## Ru₃YSi₂ [P6/mmm]
r2SCAN meta-GGA results
formation energy from the elements: -0.69 eV/atom

## Rh2AlSi2 [P-3m1]
r2SCAN meta-GGA results
formation energy from the elements: -0.73 eV/atom

## CaBiS2Cl [C2/m]
r²SCAN+rVV10 results
formation energy from the elements: -1.55 eV/atom

## In₂KCsCl₄ [P2/m]
r²SCAN+rVV10 results
formation energy from the elements: -1.58 eV/atom

## Np2O2Se [P-3m1]
r2SCAN meta-GGA results
formation energy from the elements: -3.07 eV/atom

## Pt₃Pd₄ [C2/m]
r2SCAN meta-GGA results
formation energy from the elements: 0.04 eV/atom

## Tb2Fe17N3 [R-3m]
r2SCAN meta-GGA results
formation energy from the elements: -0.27 eV/atom

## BaMnS₂O₈ [P321]
r²SCAN+U results
formation energy from the elements: -2.18 eV/atom

## CuSmOTe [P4/nmm]
r2SCAN meta-GGA results
formation energy from the elements: -2.02 eV/atom

## AlCr₃V₄ [P4/mmm]
r2SCAN meta-GGA results
formation energy from the elements: -0.04 eV/atom

## PdIrTi₂ [P4/mmm]
r2SCAN meta-GGA results
formation energy from the elements: -0.72 eV/atom

## CuMg₂Ca₂ [Ibam]
r2SCAN meta-GGA results
formation energy from the elements: -0.06 eV/atom

## Ni3Rh3Ga2 [Pmmm]
r2SCAN meta-GGA results
formation energy from the elements: -0.32 eV/atom

## Zn₃La₂Sr [P4/mmm]
r2SCAN meta-GGA results
formation energy from the elements: -0.28 eV/atom

## Ga₂Pd₈P [P4/mmm]
r2SCAN meta-GGA results
formation energy from the elements: -0.54 eV/atom

## AlCo₃Y₂ [P6₃/mmc]
r2SCAN meta-GGA results
formation energy from the elements: -0.22 eV/atom

## Pt₄Sc₄Y₅ [I4/m]
r2SCAN meta-GGA results
formation energy from the elements: -0.92 eV/atom

## Ga₃CuIr₄La₂ [P-4m2]
r2SCAN meta-GGA results
formation energy from the elements: -0.69 eV/atom

## Pa₂BiTlO₈ [I-4]
r2SCAN meta-GGA results
formation energy from the elements: -2.68 eV/atom

## Tl3La(BO3)4 [R32]
r2SCAN meta-GGA results
formation energy from the elements: -2.08 eV/atom

## CuTlRbBr₄ [P2₁]
r²SCAN+U+rVV10 results
formation energy from the elements: -1.01 eV/atom

## In₄Pt₄Sr₃ [Immm]
r2SCAN meta-GGA results
formation energy from the elements: -0.85 eV/atom

## RhBaAs [P2₁3]
r²SCAN+rVV10 results
formation energy from the elements: -1.02 eV/atom

## ZrSr₂O₂S₂ [I4/mmm]
r2SCAN meta-GGA results
formation energy from the elements: -2.93 eV/atom